Task: estimate the vdW-DF3-opt2 result for Ga substituting for Sn in hexagonal Hf<sub>4</sub>SnC<sub>2</sub>Bi in P-6m2, hexagonal (1 in 4).
Answer: mean density of states in a window of roughly ±0.4 eV centred on E<sub>F</sub> 0.396 states/eV per atom

Task: estimate the HSE12 result for a neutral Rh vacancy defect (site 2 of 2) in orthorhombic Ba<sub>5</sub>Rh<sub>2</sub>Au in Fmmm, orthorhombic (32-atom cell).
Answer: mean density of states in a window of roughly ±0.4 eV centred on E<sub>F</sub> 0.523 states/eV per atom

Q: What does PBEsol+DMFT give for orthorhombic CrCoP in Pnma, orthorhombic?
A: The largest screened d-shell local moment in the paramagnetic phase is 1.261 μB, the highest instantaneous on-site magnetic moment of the d electrons is 2.318 μB and the quasiparticle mass enhancement is 2.301.

Task: estimate the HSE06 result for the (11-20) surface of YTlSSe in P63mc (6.0 Å film).
Answer: theoretical E<sub>gap</sub> 2.5 eV